DFT results

CsHg2TlTe2Se2 (space group C2)
functional: vdW-DF2
remark: doubtful: it includes the strain energy of another functional's geometry
mixing energy relative to CsHg2TlTe4 and CsHg2TlSe4 in the I222 structure: 6.801 meV atom⁻¹